With DFT-PBEsol, we obtain for the neutral Vac_N defect (next to 1 Hf and 5 Ti) in HfTi3N4 in P4/mmm, No. 123 (32-atom host supercell, chemical potentials taken from the elemental phases) an E_f of 2.97 eV. With DFT-PBE, we obtain for the neutral Vac_Pb defect in Pb2TiNbO6 in P4/mmm, No. 123 (30-atom host supercell, chemical potentials taken from the elemental phases) (remark: doubtful: it includes the strain energy of another functional's geometry) an E_f of -0.72 eV. With r2SCAN+D3(BJ)-ATM, we obtain for the neutral Vac_Zn defect (site 1 of 3) in zinc orthotellurate in R3, No. 146 (40-atom host supercell, chemical potentials taken from the elemental phases) an E_f of 6.27 eV. With DFT (r2SCAN), we obtain for a neutral O interstitial in Sn3GeO8 in Immm (24-atom cell, from the pure elements) (remark: doubtful: it includes the strain energy of another functional's geometry) an E_f of 2.41 eV. With DFT-PBE, we obtain for the neutral Ga_In defect in Sc2InGaO6 in R3, No. 146 (40-atom host supercell, chemical potentials taken from the elemental phases) (remark: doubtful: it includes the strain energy of another functional's geometry) an E_f of -0.90 eV. With DFT-PBEsol, we obtain for the neutral Al_As defect (next to 1 Al and 3 Ga) in Ga2AlAs3 in P2_1, No. 4 (24-atom host supercell, chemical potentials taken from the elemental phases) an E_f of 2.64 eV. With DFT-PBE, we obtain for the neutral Vac_Na defect (site 3 of 4) in Na6Cl5Br in P2/m, No. 10 (24-atom host supercell, chemical potentials taken from the elemental phases) an E_f of 4.60 eV. With DFT (LDA), we obtain for a neutral As vacancy (site 1 of 2) in Ga2PAs in Cm (32-atom cell, from the pure elements) (remark: doubtful: it includes the strain energy of another functional's geometry) an E_f of 3.58 eV. With PBE+D3(BJ), we obtain for the neutral H_i defect in PtSSe in P3m1, No. 156 (24-atom host supercell, chemical potentials taken from the elemental phases) an E_f of 0.68 eV. With PET-OMat-S (machine-learned potential), we obtain for the neutral Vac_Mo defect in molybdenum phosphide in P3m1, No. 156 (P-rich limit, 36-atom supercell) an E_f of 1.07 eV. Calculations on the neutral Sn_Bi defect in SnBiSbTe4 in R3m, No. 160 (28-atom host supercell, chemical potentials taken from the elemental phases) with vdW-DF-C09 (remark: doubtful: it includes the strain energy of another functional's geometry) yield an E_f of -0.05 eV. Calculations on the neutral Cu_i defect in copper (27-atom host supercell, chemical potentials taken from the elemental phases) with SevenNet-0 (machine-learned potential) yield an E_f of 4.00 eV. Calculations on the neutral Vac_Hf defect (site 2 of 2) in Hf3TiC4 in C2/m, No. 12 (32-atom host supercell, chemical potentials taken from the elemental phases) with DFT (r2SCAN) (remark: doubtful: it includes the strain energy of another functional's geometry) yield an E_f of 9.34 eV. With DFT (LDA), we obtain for the neutral Vac_Ga defect in IGZO in R3m, No. 160 (28-atom host supercell, chemical potentials taken from the elemental phases) (remark: doubtful: it includes the strain energy of another functional's geometry) an E_f of 9.19 eV. Calculations on the neutral Vac_Co defect in Cr2CoNiSb2 in R3m, No. 160 (24-atom host supercell, chemical potentials taken from the elemental phases) with PET-OMat-S (machine-learned potential) yield an E_f of 0.85 eV. With optB88-vdW, we obtain for a neutral C vacancy (site 1 of 7) in Si8C7Ge in Pm (32-atom cell, from the pure elements) (remark: doubtful: it includes the strain energy of another functional's geometry) an E_f of 2.71 eV. Calculations on the neutral Te_i defect in Hf2Sn2S7Te in Cm, No. 8 (24-atom host supercell, chemical potentials taken from the elemental phases) with DFT (LDA) (remark: doubtful: it includes the strain energy of another functional's geometry) yield an E_f of 0.08 eV. Calculations on the neutral H_i defect in lithium hydroxide in P4/nmm, No. 129 (48-atom host supercell, chemical potentials taken from the elemental phases) with r2SCAN+D4 (remark: doubtful: the cell isn't fully relaxed) yield an E_f of 2.85 eV. With PET-OMat-S (machine-learned potential), we obtain for the neutral Vac_As defect (site 3 of 3) in InGaPAs in P3m1, No. 156 (36-atom host supercell, chemical potentials taken from the elemental phases) an E_f of 1.54 eV. Calculations on the neutral O_i defect in hexagonal titanium diboride (Ti-rich limit, 24-atom supercell) with DFT (r2SCAN) yield an E_f of 2.59 eV. With r2SCAN+D3(BJ), we obtain for a neutral Mo vacancy (site 1 of 3) in WMo3S6Se2 in Cm (24-atom cell, from the pure elements) an E_f of 6.05 eV. With SevenNet-0 (machine-learned potential), we obtain for the neutral Hg_S defect in Hg2SSe in P-4m2, No. 115 (32-atom host supercell, chemical potentials taken from the elemental phases) an E_f of 0.60 eV. With DFT-PBE, we obtain for the neutral Zn_Se defect (site 2 of 5) in Cd5ZnSSe5 in P3m1, No. 156 (36-atom host supercell, chemical potentials taken from the elemental phases) an E_f of 3.62 eV. Calculations on the neutral Vac_O defect in layered lithium niobite (32-atom host supercell, chemical potentials taken from the elemental phases) with DFT-PBEsol yield an E_f of 5.87 eV.